Q: What does LAK ΔSCF on r2SCAN geometries give for an O atom (of a hydroxyl; neighbours Zn at 2.09 Å (which has 4 O), In at 2.32 Å (5 O); H at 0.975 Å; 0.98 Å from the defect) at an O vacancy holding two H (charge +2; as one H on metal and a hydroxyl; the missing O was bonded to 3 In and 1 Zn; nearest metals Zn at 1.9 Å, In at 2.0 Å, In at 2.3 Å, In at 2.9 Å and Zn at 3.7 Å) in amorphous In-Ga-Zn oxide (In:Ga:Zn = 1:1:2) (remark: a learned potential made the glass; without the cell's charged background, about 0.2 eV higher per unit of positive charge)?
A: The E_B(O 1s) − ⟨E_B(O 1s, defect-free film)⟩ is 1.49 eV.

Task: estimate the HSE06 ΔSCF on r2SCAN+rVV10 geometries result for an O atom (in C9H24HfN3O3; bonded to H and O; donating an H bond to O) of the adsorbed product of the step O-Hf(NEtMe)3* + O3 → O-Hf(NEtMe)2(NMeCHMe-OOOH)* (earlier: Hf(NEtMe)4 binds at O-H and loses NEtMe as HNEtMe) on hydroxylated monoclinic HfO2(-111) surface (2.3 terminal OH/nm², 2.3 bridging OH/nm²) (surface coverage 0.76 nm⁻²) (remark: not checked against measurements; the product may have lower forms; less sure, as electrons probably drifted into a level that the hole pulls down).
Answer: O 1s core-level shift (CLS) from O bonded to O in the free O3 molecule -2.43 eV